Compound, Functional, Remark, Result
"Sc/h-BN free-standing monolayer with a pentagon-heptagon grain boundary, tilt angle 21.8°, homoelemental N-N bonds (one Sc atom)", r2SCAN+rVV10, "this method missed its lab check; the highest hop lies on one face, not in the crossing", "energy at the penetration transition state, referenced to the free atom -0.16 eV; transition-state energy of through-layer migration, bulk scandium as reference 4.04 eV; energy difference between the penetration transition state and an adatom on the pristine sheet, positive if the transition state is higher 0.49 eV"
"one Si atom on free-standing monolayer h-BN, single B vacancy with 3 rim atoms replaced by O", HSE06-D3(BJ) on r2SCAN+rVV10 geometries, "r2SCAN+rVV10 missed the one such barrier measured; bonds of the sheet break open; partly strain, at r2SCAN+rVV10's lattice constant", ETS for permeation (relative to the free atom) 1.43 eV; TS energy for passing through the layer relative to the pristine-layer adatom 2.21 eV
"lone Na adatom on a suspended 1H-MoS2 sheet, one layer thick, strained 4% in biaxial tension, with two nearest S vacancies on opposite surfaces", RPBE on r2SCAN+rVV10 geometries, "the same calculation in r2SCAN+rVV10 missed its lab check; the highest hop lies on one face, not in the crossing", "energy at the penetration transition state, referenced to the free atom 1.22 eV; energy difference between the penetration transition state and an adatom on the pristine sheet, positive if the transition state is higher 2.71 eV"
Au single atom + 2 V_Se2 (adjacent columns) in free-standing 1H-MoSe2 monolayer, RPBE on r2SCAN+rVV10 geometries, the same calculation in r2SCAN+rVV10 missed its lab check, "energy at the penetration transition state, referenced to the free atom -0.82 eV; energy difference between the penetration transition state and an adatom on the pristine sheet, positive if the transition state is higher -0.50 eV"
atomic boron (one atom) on free-standing pristine ML 1H-MoS2, rev-vdW-DF2 on r2SCAN+rVV10 geometries, "r2SCAN+rVV10 missed the one such barrier measured; the top may be in a higher spin state; the top is a crossing of two spin states, not a saddle; partly strain, at r2SCAN+rVV10's lattice constant", ETS for permeation (relative to the free atom) -1.96 eV
one Si atom on free-standing graphene with a V6 pore formed by removing one hexagonal ring, rev-vdW-DF2 on r2SCAN+rVV10 geometries, "r2SCAN+rVV10 missed the one such barrier measured; the top is no saddle, but the path's highest minimum; partly strain, at r2SCAN+rVV10's lattice constant", ETS for permeation (relative to the free atom) -7.33 eV; TS energy for passing through the layer relative to the pristine-layer adatom -6.64 eV
one Br atom on free-standing graphene with a four-atom hole (one C and its three neighbours) whose 6 rim atoms each carry one H, RPBE-D3(0) on r2SCAN+rVV10 geometries, "r2SCAN+rVV10 missed the one such barrier measured; partly strain, at r2SCAN+rVV10's lattice constant", ETS for permeation (relative to the free atom) 0.71 eV; energy relative to ½ Br2 at the transition state for passing through 1.83 eV; TS energy for passing through the layer relative to the pristine-layer adatom 1.52 eV
Re single atom + 2 V_S2 (adjacent columns) in free-standing 1H-WS2 monolayer, r2SCAN+rVV10, this method missed its lab check, "energy at the penetration transition state, referenced to the free atom -3.45 eV; transition-state energy of through-layer migration, bulk rhenium as reference 4.51 eV; energy difference between the penetration transition state and an adatom on the pristine sheet, positive if the transition state is higher -2.30 eV"
single P atom on free-standing monolayer 1H-MoS2 with O substituting one S in the top layer, rev-vdW-DF2 on r2SCAN+rVV10 geometries, "r2SCAN+rVV10 missed the one such barrier measured; bonds of the sheet break open; partly strain, at r2SCAN+rVV10's lattice constant", ETS for permeation (relative to the free atom) 2.33 eV; TS energy for passing through the layer relative to the pristine-layer adatom 3.27 eV